crystal  space group  functional  mean plasma frequency [eV]
ClMg3RuY3  P4/nmm  r2SCAN+rVV10, from the Fermi surface  2.89
CaMg2Pt2  I4/mmm  r2SCAN, from the Fermi surface  5.43
Nb$_{8}$S  Amm2  r2SCAN, from the Fermi surface  4.82
Mo$_{3}$Zn$_{2}$C  P4$_{1}$32  r2SCAN, from the Fermi surface  1.20
Li$_{2}$Sr$_{3}$Ge$_{3}$  Cmcm  r2SCAN+rVV10, from the Fermi surface  2.27
Zr$_{13}$Rh$_{7}$  P3m1  r2SCAN, from the Fermi surface  1.39
AuThN  P4/nmm  r2SCAN, from the Fermi surface  4.28
CaRu$_{2}$P$_{2}$  I4/mmm  r2SCAN, from the Fermi surface  4.21
La$_{2}$Pt$_{2}$I  P6$_{3}$/mmc  r2SCAN+rVV10, from the Fermi surface  2.52
Y$_{3}$Rh$_{2}$Si$_{3}$  Cmcm  r2SCAN+rVV10, from the Fermi surface  2.30
Ta$_{2}$BSe$_{2}$  R$\bar{3}$m  r2SCAN+D4, from the Fermi surface  3.30
LaMgNiIn$_{3}$  Cmcm  r2SCAN, from the Fermi surface  4.17
YRuB$_{2}$  Pnma  r2SCAN, from the Fermi surface  2.13
Ti7Ru4Cu4  I4/mmm  r2SCAN, from the Fermi surface  2.99
ReC  P-6m2  PBE, from the Fermi surface  7.19
Cs$_{2}$Nb$_{3}$Sn$_{5}$Br  R$\bar{3}$m  r2SCAN, from the Fermi surface  3.25
Nb$_{6}$SnTe  Pm$\bar{3}$  r2SCAN, from the Fermi surface  2.27
NiAs-type cobalt monoantimonide  -  r2SCAN, from the Fermi surface  5.51
Li$_{2}$PtH$_{2}$  Immm  r2SCAN, from the Fermi surface  4.42
UIr3B2  P6/mmm  r2SCAN+rVV10, from the Fermi surface  4.05
Ti$_{2}$Mo$_{3}$Si$_{3}$  P1  r2SCAN+rVV10, from the Fermi surface  1.73
Rb$_{2}$K$_{2}$I  P$\bar{3}$m1  r2SCAN+rVV10, from the Fermi surface  2.82
CaMg2NiIn2  Cmcm  r2SCAN, from the Fermi surface  4.63
ScCuBeP$_{2}$  P3m1  r2SCAN, from the Fermi surface  0.90